Within rev-vdW-DF2, CdZnSe₂(100) (space group Pmn2₁) (4.1 Å film) is found to have an ionization energy of 6.10 eV.

Within DFT-r2SCAN, AlBAs₂(100) (space group P4̄m2) (12.8 Å film) is found to have an ionization energy of 4.83 eV.

Within DFT-HSE06, MgZnTe₂(100) (space group Pnma) (11.2 Å film) is found to have an ionization energy of 6.02 eV.

Within DFT-r2SCAN, a (100) slab of Zn₂Ge₃O₈ (about 10 Å thick (on the ordered crystal's own axes), with Cu for the outermost Zn) is found to have an ionization energy of 6.62 eV.